DFT results

With PBE0-D3(BJ)//ωB97X-D3(BJ), we obtain for gaseous GeH2Cl2 (name: dichlorogermane) a vertical ionization energy of 11.12 eV.

With r2SCAN+rVV10, we obtain for HfO2 (polar orthorhombic, Pca2_1) co-doped with Al on 6.25% and Y on 6.25% of cation sites, with charge-compensating vacancies on 3.12% of the O sublattice (no applied stress, one quasirandom Hf28Al2Y2O62 supercell, lowest-energy route found for polarity inversion of 32 f.u., path unconstrained) (remark: not checked against measurements; the polar phase is strongly distorted) a switching barrier of 27.5 meV per formula unit.

Calculations on the I1 stacking fault on (0001) in Cd [P63/mmc] with r2SCAN (remark: rough) yield an expansion normal to the fault of 0.06 Å.

Calculations on a surface O atom (bonded to 2 Hf, and to Zr of the adsorbate; level with the adsorbate-free surface's top heavy atom) beside intact adsorbed ZrCl4 on clean m-HfO2(-111) (adsorbate coverage of 0.76 per nm²) with r2SCAN on r2SCAN+rVV10 geometries (remark: partly dissociated, with a bond stretched by over 18%) yield a Bader charge of O (ground state) of -1.28 e and a Bader charge of O (with the core hole, counting its charge) of -0.79 e.